First-principles data

r2SCAN gives SnTiY (P4/nmm, No. 129) a Sn 5p PDOS per atom integrated over occupied states of 3.3 and an occupied Sn 5p band center relative to the Fermi level of -2.32 eV.
r²SCAN+rVV10 predicts that ScAcTl₂Te₄ (P2/m, No. 10) has an electron effective mass me* along the a direction of 0.45 m₀, an effective mass of electrons along the crystallographic b axis of 0.58 m₀ and an electron effective mass perpendicular to the ab plane of 7.5 m₀.
r2SCAN predicts that YAl2CmO6 (Imm2) has a NN Al–O separation of 1.89 Å, a NN Y–O separation of 2.26 Å and a Cm–O nearest-neighbor distance of 2.31 Å.
r²SCAN shifted to the HSE06 gap gives ditantalum pentoxide (Ta₂O₅) (C2/m, No. 12) a n (E ∥ b, λ = 589 nm) of 2.03, a refractive index at 589 nm in a direction 4° from the a axis of 2.04 and a refractive index at 589 nm approximately along c* of 2.32. Experiment gives Ta2O5 (phase not stated) a refractive index of 2.24 (single crystal, at 514.5 nm).
r2SCAN gives Zn₂Cu₂La₃Si₄ (Immm, No. 71) (remark: metallic, and in good metals electrons carry most of the heat) a ratio of bulk modulus to shear modulus of 1.45, a longitudinal sound velocity vL of 5.42 km s⁻¹, a shear wave velocity of 3.25 km s⁻¹, a mean sound velocity vm of 3.59 km s⁻¹, a Debye temperature of 395 K and a minimum phonon thermal conductivity of 0.90 W/(m·K).
r2SCAN gives Ni₂La₅Sb (I4/mcm, No. 140) a ΔEf of -0.5 eV atom⁻¹.
r2SCAN gives CoNi₃Se₂S₂ (Cmm2, No. 35) a Ni 3d PDOS per atom integrated over occupied states of 8.7, an occupied Ni 3d band center relative to the Fermi level of -2.15 eV, a Co 3d PDOS per atom integrated over occupied states of 7.7, an occupied Co 3d band center relative to the Fermi level of -2.94 eV, a Se 4p PDOS per atom integrated over occupied states of 4.5 and an occupied Se 4p band center relative to the Fermi level of -4.15 eV.
r2SCAN predicts that dirubidium molybdate (Rb₂MoO₄) (Pnma, No. 62) has an energy above hull (E_hull) of 7 meV atom⁻¹, a cohesive energy of 4.91 eV atom⁻¹ and a theoretical density of 3.84 g/cm3. In the lab, Rb2MoO4 (Pnma) shows a density of 3.831 g/cm³ (II, orthorhombic, Pmcn setting, X-ray powder diffraction).
r2SCAN gives TbAl2Ge2 (P-3m1) a volume-normalised absorption cross-section of a small spherical particle in water over 400–700 nm of 11 μm²/μm³ and a volume-normalised absorption cross-section of a small spherical particle in water over 700–1350 nm of 7.6 μm²/μm³.
r2SCAN predicts that Pd₃Ni (I4/mmm, No. 139) has a mean atomic volume of 14 Å³/atom.
r2SCAN gives Ga₃FeSc₈ (P6₃mc, No. 186) a mean atomic volume of 20 Å³/atom.
r2SCAN predicts that SnPd₃Ba₂ (R3̄m, No. 166) has a mean Bader atomic volume of barium of 24.6 Å³, a mean Bader atomic volume of palladium of 23.2 Å³ and a mean Bader atomic volume of tin of 24.2 Å³.
r2SCAN predicts that Sn₃In₂Sr₂ (C2/m, No. 12) has a ΔEf of -0.5 eV atom⁻¹.
r2SCAN gives Hf6RhAs2 (P-62m) an interband part of Im ε(ω) at a photon energy of 3 eV of 14 and an interband part of Im ε(ω) at a photon energy of 5 eV of 11.
r2SCAN gives W₂ScYN₆ (C2/c, No. 15) an Y 4d PDOS per atom integrated over occupied states of 1.3, a normalized first moment of the occupied Y 4d projected density of states about the VBM of -2.61 eV, a Sc 3d PDOS per atom integrated over occupied states of 1.3, a normalized first moment of the occupied Sc 3d projected density of states about the VBM of -2.32 eV, a W 5d PDOS per atom integrated over occupied states of 3.5 and a normalized first moment of the occupied W 5d projected density of states about the VBM of -3.73 eV.
r2SCAN predicts that Al₃AgLa₂ (Fmmm, No. 69) has a La 5d contribution to N(EF) in states per eV per La atom of 1.27, a La 4f contribution to N(EF) in states per eV per La atom of 0.077, an Ag 4d contribution to N(EF) in states per eV per Ag atom of 0.089 and an Al 3p contribution to N(EF) in states per eV per Al atom of 0.50.